## In3Se4 (Fd-3m)
r²SCAN results
G-modulus: 11 GPa
E: 31 GPa

## Sr2Zn6Si3 (P-62m)
r²SCAN results
G-modulus: 49 GPa
E: 119 GPa

## CuGa5O8 (F-43m)
r2SCAN+U results
G-modulus: 74 GPa
E: 197 GPa

## Zr4BN3 (Pm-3m)
r²SCAN results
G-modulus: 159 GPa
E: 390 GPa

## pyrochlore La2Ce2O7
r²SCAN results
G-modulus: 65 GPa
E: 168 GPa

## Pd13Ge2 (P-1)
r²SCAN results
G-modulus: 33 GPa
E: 92 GPa

## HfCrB4 (P6/mmm)
r²SCAN results
G-modulus: 217 GPa
E: 501 GPa

## Dy3Co2Ge4 (C2/m)
r²SCAN results
G-modulus: 61 GPa
E: 152 GPa

## ZrPt (Pm-3m)
r²SCAN results
G-modulus: 18 GPa
E: 51 GPa

## TiRhSi (Pnma)
r²SCAN results
G-modulus: 99 GPa
E: 255 GPa

## Pd4Cu (I4/mmm)
PBEsol results
G-modulus: 55 GPa
E: 151 GPa

## CsK2Ag3As2 (R-3m)
r2SCAN+rVV10 results
G-modulus: 15 GPa
E: 39 GPa

## BeZnSi2P4 (I-42m)
r²SCAN results
G-modulus: 68 GPa
E: 166 GPa

## TiGeO4 (I41/amd)
r²SCAN results
G-modulus: 65 GPa
E: 177 GPa

## La3Cu2Ge4 (C2/m)
r²SCAN results
G-modulus: 55 GPa
E: 135 GPa

## MnFeAl (P4/nmm)
r²SCAN results
G-modulus: 58 GPa
E: 147 GPa